We ran DD-r2SCAN on Re on the Mg site (ReMg) in B1 MgO (ground-state configuration in each charge state) (remark: not checked against measurements) and found that its trace of the relaxation volume tensor for q = +2, E_F at the VBM is 6.0 Å^3 and its relaxation volume in charge state +2 with the Fermi level at the conduction band minimum is 26.7 Å^3.
We ran HSE on F on the O site neighboring La on the Hf site (FO–LaHf) in monoclinic HfO2 (ground-state configuration in each charge state) (remark: not checked against measurements) and found that its defect relaxation volume for q = 0 is 14.5 Å^3, its slope of the defect formation energy versus biaxial strain in the (001) plane (tensile positive) for charge state 0 is -266 meV/% and its dE_f/dε (uniaxial stress ∥ [100], tensile ε > 0, q = 0) is -99 meV/%.
We ran HSE on Ag at an interstitial site (Ag(i)) in alpha-Al2O3 (ground-state configuration in each charge state) (remark: the same atoms are lower as another defect; not checked against measurements) and found that its trace of the relaxation volume tensor for q = +1, E_F at the VBM is 18.5 Å^3, its relaxation volume in charge state +1 with the Fermi level at the conduction band minimum is 26.7 Å^3, its slope of defect formation energy vs. (001) biaxial tensile strain, charge state +1, Fermi level at VBM is -273 meV/% and its strain sensitivity of the charged-state formation energy at the VBM, q = +1, uniaxial tensile stress along [100], signed per unit tensile strain is -96 meV/%.
When Hf on the Si site neighboring F at an interstitial site (Hf(Si)–F(i)) in low quartz (SiO2) (ground-state configuration in each charge state) is calculated with HSE (remark: not checked against measurements), the trace of the relaxation volume tensor for q = -1, E_F at the VBM is 49.5 Å^3, the relaxation volume in charge state -1 with the Fermi level at the conduction band minimum is 32.6 Å^3, the slope of defect formation energy vs. (001) biaxial tensile strain, charge state -1, Fermi level at VBM is -237 meV/%, the minimum ∂E_form/∂ε over orientations, uniaxial tension along [100] with lateral relaxation, charge state -1, Fermi level at E_v is -158 meV/% and the maximum strain derivative of the defect formation energy over orientations, uniaxial tension along [100], charge state -1, Fermi level at the VBM is -72 meV/%.
We ran r²SCAN on N on the O site neighboring Si on the Al site (NO–SiAl) in rhombohedral LaAlO3 [R-3c, no. 167] (ground-state configuration in each charge state) (remark: rough, as the host's stress is far from linear; not checked against measurements) and found that its trace of the relaxation volume tensor for q = +4, E_F at the VBM is 15.2 Å^3, its relaxation volume in charge state +4 with the Fermi level at the conduction band minimum is 11.4 Å^3, its slope of defect formation energy vs. (001) biaxial tensile strain, charge state +4, Fermi level at VBM is -276 meV/%, its minimum ∂E_form/∂ε over orientations, uniaxial tension along [100] with lateral relaxation, charge state +4, Fermi level at E_v is -178 meV/% and its maximum strain derivative of the defect formation energy over orientations, uniaxial tension along [100], charge state +4, Fermi level at the VBM is 24 meV/%.
When S on the C site neighboring N at an interstitial site (S(C)–N(i)) in 4H-SiC (ground-state configuration in each charge state) is calculated with r²SCAN (remark: not checked against measurements), the trace of the relaxation volume tensor for q = -1, E_F at the VBM is 21.2 Å^3, the relaxation volume in charge state -1 with the Fermi level at the conduction band minimum is 20.8 Å^3, the slope of defect formation energy vs. (001) biaxial tensile strain, charge state -1, Fermi level at VBM is -476 meV/%, the minimum ∂E_form/∂ε over orientations, uniaxial tension along [100] with lateral relaxation, charge state -1, Fermi level at E_v is -199 meV/% and the maximum strain derivative of the defect formation energy over orientations, uniaxial tension along [100], charge state -1, Fermi level at the VBM is -174 meV/%.
We ran HSE on Li on Al's site next to Y on Al's site in wurtzite AlN [P63mc] (in its lowest form at each charge) (remark: not checked against measurements) and found that its trace of the relaxation volume tensor for q = -1, E_F at the VBM is 14.3 Å^3, its relaxation volume in charge state -1 with the Fermi level at the conduction band minimum is 7.3 Å^3, its slope of defect formation energy vs. (001) biaxial tensile strain, charge state -1, Fermi level at VBM is -552 meV/%, its minimum ∂E_form/∂ε over orientations, uniaxial tension along [100] with lateral relaxation, charge state -1, Fermi level at E_v is -200 meV/% and its maximum strain derivative of the defect formation energy over orientations, uniaxial tension along [100], charge state -1, Fermi level at the VBM is -188 meV/%.
When Ag on the Zn site neighboring a vacancy on the Zn sublattice (AgZn–VZn) in sphalerite (ZnS) (ground-state configuration in each charge state) is calculated with r²SCAN (remark: not checked against measurements), the trace of the relaxation volume tensor for q = -2, E_F at the VBM is -2.1 Å^3, the relaxation volume in charge state -2 with the Fermi level at the conduction band minimum is -20.9 Å^3, the (dE_f/dε_∥)_min over orientations, (001) biaxial strain, tension positive, q = -2, E_F = E_VBM is -6 meV/%, the biaxial strain coefficient of the defect formation energy ((001) plane, tensile positive), highest value over all orientations, charge state -2, Fermi energy at the valence-band edge is 36 meV/%, the minimum ∂E_form/∂ε over orientations, uniaxial tension along [110] with lateral relaxation, charge state -2, Fermi level at E_v is -5 meV/% and the maximum strain derivative of the defect formation energy over orientations, uniaxial tension along [110], charge state -2, Fermi level at the VBM is 42 meV/%.
When Pd at an interstitial site (Pd(i)) in α-quartz GeO2 (in the energetically most favorable arrangement on its migration route) is calculated with r²SCAN (remark: a rival form or path lies close; not checked against measurements), the defect relaxation volume for q = 0 is 20.4 Å^3.
When Al on the Zr site neighboring Ta on the Hf site (AlZr–TaHf) in HfZrO4 [Pc, no. 7] (atomically ordered alloy, global-minimum geometry for each charge state q) is calculated with r²SCAN (remark: not checked against measurements), the trace of the relaxation volume tensor for q = -2, E_F at the VBM is 1.3 Å^3, the relaxation volume in charge state -2 with the Fermi level at the conduction band minimum is -2.9 Å^3, the slope of defect formation energy vs. (001) biaxial tensile strain, charge state -2, Fermi level at VBM is -18 meV/% and the strain sensitivity of the charged-state formation energy at the VBM, q = -2, uniaxial tensile stress along [100], signed per unit tensile strain is 3 meV/%.
When F on the O site neighboring Nb on the Zr site (FO–NbZr) in monoclinic ZrO2 (ground-state configuration in each charge state) is calculated with r²SCAN (remark: the pair may not be bound; not checked against measurements), the trace of the relaxation volume tensor for q = +2, E_F at the VBM is -4.6 Å^3, the relaxation volume in charge state +2 with the Fermi level at the conduction band minimum is -4.3 Å^3, the slope of defect formation energy vs. (001) biaxial tensile strain, charge state +2, Fermi level at VBM is 118 meV/% and the strain sensitivity of the charged-state formation energy at the VBM, q = +2, uniaxial tensile stress along [100], signed per unit tensile strain is 95 meV/%.
When C at an interstitial site (C(i)) in ZrB2 [P6/mmm, no. 191] (C at its preferred site, with 2 B in its coordination shell) is calculated with r²SCAN (remark: rough, from a coarse k-mesh), the defect relaxation volume is 11.8 Å^3.
When Ru at an interstitial site (Ru(i)) in zircon-type ZrSiO4 (in the energetically most favorable arrangement on its migration route) is calculated with HSE (remark: a rival form or path lies close; not checked against measurements), the trace of the relaxation volume tensor for q = +1, E_F at the VBM is 9.3 Å^3 and the relaxation volume in charge state +1 with the Fermi level at the conduction band minimum is 13.7 Å^3.
We ran HSE on Sb at an interstitial site (Sb(i)) in rutile SnO2 [P42/mnm, no. 136] (in the energetically most favorable arrangement on its migration route) (remark: not checked against measurements) and found that its trace of the relaxation volume tensor for q = +3, E_F at the VBM is 24.6 Å^3 and its relaxation volume in charge state +3 with the Fermi level at the conduction band minimum is 51.0 Å^3.
When Mg on B's site next to Mg on B's site in BN [F-43m] (in its lowest form at each charge) is calculated with DD-r2SCAN (remark: not checked against measurements), the trace of the relaxation volume tensor for q = -1, E_F at the VBM is 20.1 Å^3, the relaxation volume in charge state -1 with the Fermi level at the conduction band minimum is 19.5 Å^3, the (dE_f/dε_∥)_min over orientations, (001) biaxial strain, tension positive, q = -1, E_F = E_VBM is -850 meV/%, the biaxial strain coefficient of the defect formation energy ((001) plane, tensile positive), highest value over all orientations, charge state -1, Fermi energy at the valence-band edge is -721 meV/%, the minimum ∂E_form/∂ε over orientations, uniaxial tension along [110] with lateral relaxation, charge state -1, Fermi level at E_v is -473 meV/% and the maximum strain derivative of the defect formation energy over orientations, uniaxial tension along [110], charge state -1, Fermi level at the VBM is -255 meV/%.
We ran r²SCAN on F on the O site neighboring Mg on the Sc site (FO–MgSc) in cubic Sc2O3 [Ia-3, no. 206] (ground-state configuration in each charge state) (remark: not checked against measurements) and found that its defect relaxation volume for q = 0 is -1.2 Å^3, its min. slope of formation energy vs. (001) biaxial tensile strain across orientational variants of the defect, charge 0 is 9 meV/%, its maximum dE_f/dε over defect orientations for biaxial tensile strain in the (001) plane, charge state 0 is 21 meV/%, its lowest slope of formation energy vs. tensile strain among defect orientations, uniaxial stress along [110], charge 0 is -1 meV/% and its highest slope of formation energy vs. tensile strain among defect orientations, uniaxial stress along [110], charge 0 is 12 meV/%.